First-principles data

A (0 1 0)-oriented surface of Hf3Rh2CuGaAl2 (Amm2, No. 38) (18.5 Å film) was studied in r2SCAN, where its work function equals 4.13 eV. Se substituting for Ru in Ba2LaRuO6 (R-3) (1 in 4) was studied in r2SCAN (remark: not the ground state), where its lattice constant a equals 6.049 angstrom, its c-axis length equals 14.68 angstrom, its mean dopant-site bond length (CN = 6) equals 1.828 angstrom and its per-atom volume change ΔV/V0 equals -1.160 %. Within LDA, LaGa3 (C2/m) (remark: doubtful: it includes the strain energy of another functional's geometry) is found to have an E_form of -0.63 eV atom⁻¹. A substitutional I impurity at the Te site (next to 3 Ca and 3 Y) in calcium yttrium telluride (CaY2Te3) (P-3m1, No. 164) (1 in 27) was studied in PBEsol, where its D(E) averaged from about 0.4 eV below to about 0.4 eV above EF equals 0.411 states/eV per atom. A substitutional Cr impurity at the Zr site (8-fold site) in Mn5Si3-type Zr5Si3 (1 in 20) was studied in HSE06, where its substitutional energy equals 2.37 eV. Within r2SCAN, SmBi2O4Cl (P4/mmm, No. 123) is found to have a D(E) averaged from about 0.4 eV below to about 0.4 eV above EF of 0.251 states/eV per atom, a spin polarisation near the Fermi level of 99.76 % and a highest spin moment of any atom of 4.958 Bohr magnetons. Neutral Pd on the Sr site in intermetallic SrPd4In (F-43m, No. 216) (24-atom cell) was studied in HSE06 (remark: doubtful), where its D(E) averaged from about 0.4 eV below to about 0.4 eV above EF equals 0.508 states/eV per atom. Within HSE06, a (11-20)-oriented surface of titanium indium bismuth nitride (Ti4InBiN2) (P-6m2, No. 187) (6.4 Å film) is found to have a work function of 3.64 eV. A substitutional Cr impurity at the Al site in nickel aluminate (I4_1/amd, No. 141) (1 in 8) was studied in HSE06, where its total magnetization of the cell equals 11 Bohr magnetons and its highest spin moment of any atom equals 2.641 Bohr magnetons. Within PBEsol, D03 triiron aluminide is found to have a D(E) averaged from about 0.4 eV below to about 0.4 eV above EF of 1.050 states/eV per atom, a spin polarisation near the Fermi level of -17.66 % and a highest spin moment of any atom of 2.343 Bohr magnetons. As measured, it has an ordered moment of 2.14 μB (D03, for Fe, the other Fe site, not Fe1). B substituting for Zn (site 1 of 2) in HgZn3S4 (Pmn21) (16.7% B) was studied in HSE06, where its calculated largest spacing between adjacent energy levels near the Fermi level equals 1.659 eV and its calculated ε(lowest unoccupied) − ε(highest occupied) equals 0.000 eV. Within r2SCAN, a substitutional Te impurity at the Cu site (site 2 of 2) in kesterite copper zinc germanium sulfide (1 in 8) is found to have a total magnetization of the cell of 1 Bohr magnetons and a highest spin moment of any atom of 0.221 Bohr magnetons. A substitutional Se impurity at the O site in scheelite-type barium tungstate (12.5% Se) was studied in PBEsol, where its calculated largest spacing between adjacent energy levels near the Fermi level equals 3.051 eV and its calculated ε(lowest unoccupied) − ε(highest occupied) equals 3.051 eV. A (0 0 1)-oriented surface of rubidium telluride (Rb2Te5) (C2/m, No. 12) (5.1 Å film) was studied in HSE06, where its calculated VBM–CBM gap equals 1.35 eV. The (11-20) surface of PtBi2Se (R-3m) (7.9 Å film) was studied in HISS, where its calculated VBM–CBM gap equals 0.00 eV. Within PBEsol, neutral Ni on the Ge site in calcium nickel ruthenium germanide (CaNiRuGe2) (I-4m2, No. 119) (25-atom cell, from the pure elements) is found to have a formation enthalpy of 1.70 eV. A (1 1 0)-oriented surface of Cs2RbAsF6 (Fm-3m, No. 225) (10.0 Å film) was studied in HSE06, where its average distance from each atom to its closest neighbor equals 2.315 angstrom, its distance between the top and bottom atomic planes of the slab equals 9.700 angstrom and its min. internuclear distance equals 1.814 angstrom. A (10-10)-oriented surface of intermetallic Ti3W3Al2 (R32, No. 155) (4.1 Å film) was studied in r2SCAN+SOC (remark: doubtful: it includes the strain energy of another functional's geometry), where its surface formation energy equals 2.29 J/m². A (0 1 0)-oriented surface of chromium cobalt phosphide (CrCoP) (Pnma, No. 62) (3.5 Å film) was studied in PBEsol, where its work function equals 4.72 eV. intermetallic SrIr2In2 (I4/mmm, No. 139) was studied in r2SCAN, where its average volume per atom equals 22.5 A^3/atom. indium aluminum selenide (InAlSe2) (I4/mcm, No. 140) was studied in PBEsol (remark: without LO-TO splitting), where its highest phonon wavenumber at q = 0 (without LO–TO splitting) equals 424 cm⁻¹. Within r2SCAN+rVV10, a (0 1 0)-oriented surface of sodium nickel oxide (Pmmn, No. 59) (11.3 Å film) (remark: doubtful: a missing or small moment may come from starting with too little spin, or none) is found to have a D(E) averaged from about 0.2 eV below to about 0.2 eV above EF of 0.245 states/eV per atom. LaAgSeTe (R-3m, No. 166) was studied in mBEEF, where its effective mass of electrons equals 0.68 m0. Within PBEsol, a (001)-oriented film of lead fluoride (PbF3) (about 9 Å thick, with Br for the outermost F) is found to have an ionization energy of 7.48 eV. A neutral vacant Ni site in intermetallic Ir2Ni (Pnma, No. 62) (24-atom cell) was studied in PBEsol, where its D(E) averaged from about 0.4 eV below to about 0.4 eV above EF equals 1.342 states/eV per atom. FeMn2CoNi8 (P-31m) was studied in HSE06, where its net magnetization equals 1.65 μB/atom. A sheet of PbZnTe2 (P3m1) (2 layers) was studied in TASK (remark: doubtful), where its ionization energy equals 5.50 eV. Within LDA, a (1 1 0)-oriented surface of Pb5SSe4 (I4/m, No. 87) (13.6 Å film) is found to have an electron affinity (EA) of 4.07 eV. Within r2SCAN+SOC, a (10-10)-oriented surface of intermetallic V2W (P6_3/mmc, No. 194) (8.5 Å film) is found to have a work function of 4.51 eV. Within r2SCAN, titanium iron ruthenium silicide (Ti3Fe2Ru4Si3) (Imm2, No. 44) is found to have a polycrystalline shear wave velocity of 4.274 km/s and a Debye characteristic temperature from elastic data of 607.0 K. Within r2SCAN, a substitutional Ir impurity at the Os site in lithium osmium hydride (Li4OsH6) (R-3c, No. 167) (1 in 4) is found to have a calculated largest spacing between adjacent energy levels near the Fermi level of 2.707 eV and a calculated ε(lowest unoccupied) − ε(highest occupied) of 0.000 eV. Within optB88-vdW, KLiAgVO4 (I-4, No. 82) is found to have an effective mass of electrons of 1.06 m0.